Simulation summary

## Ge(100)-(2×1) surface made up of H–Ge–Ge–OH dimers with all OH groups on one side of the row, band of the bend of GeH bonded to three Ge (the higher in wavenumber of 2 such; one mode per cell) at the reacting site after the step O-H* + Hf(NMe2)4 → O-Hf(NMe2)3* + HNMe2, 1.3 nm² cell
rev-vdW-DF2 results
remark: not checked against measurements; the product may have lower forms
IR intensity per cell from the dynamic dipole normal to the surface: 0.8 km/mol

## OH-terminated α-cristobalite SiO2(101) with 4.9 single Si-OH groups per nm², band of the O-H stretch of OH bonded to Si (2 modes per cell) at the reacting site before the step Hf-O-H* + HfCl4 → Hf-O-HfCl3* + HCl (earlier: HfCl4 binds at O-H and loses Cl as HCl, then H2O replaces the grafted group's Cl with OH, releasing HCl (three times)), 1.6 nm² cell
rev-vdW-DF2 results
remark: not checked against measurements
IR intensity per cell from the dynamic dipole normal to the surface: 7.5 km/mol

## H–Si(100)(2×1) with one Si–H bond per dimer atom, band of the Si-N stretch of N bonded to two C and Si (mixed with the motion of the slab's own bonds; one mode per cell) at the reacting site after the step Si-H* + Hf(NEtMe)4 → Si-NEtMe* + HfH(NEtMe)3, 1.2 nm² cell
DFT-PBEsol results
remark: not checked against measurements; the product may have lower forms
IR intensity per cell from the dynamic dipole normal to the surface: 8.0 km/mol

## β-Si3N4(0001) with 6.0 NH2/nm² and 6.0 NH/nm², band of the antisymmetric N-H stretch of hydrogen-bonded NH2 bonded to Si (one mode per cell) at the reacting site before the step N-MoCl4* + NH3 → N-MoCl3(NH2)* + HCl (earlier: MoCl5 binds at N-H and loses Cl as HCl; one surface proton had also moved), 1.5 nm² cell
DFT-PBEsol results
remark: not checked against measurements
IR intensity per cell from the dynamic dipole normal to the surface: 39 km/mol

## hydroxylated m-HfO2(-111) with 2.3 terminal and 2.3 bridging OH groups per nm², band of the C-N stretch of NH bonded to C and Hf (mixed with the bend of CH bonded to two C; one mode per cell) at the reacting site after the step OH* + aniline → NHPh* + H2O, 1.3 nm² cell
rev-vdW-DF2 results
remark: not checked against measurements; the product may have lower forms
IR intensity per cell from the dynamic dipole normal to the surface: 29 km/mol

## otherwise hydrogen-covered (0001) face of 4H-SiC, band of the Si-H stretch of SiH bonded to three C (one mode per cell) at the reacting site before the step Cl* + H* → HCl(g) (at two neighbouring top atoms (Si-Cl and Si-H)), 1.0 nm² cell
r²SCAN+rVV10 results
remark: not checked against measurements
IR intensity per cell from the dynamic dipole normal to the surface: 13 km/mol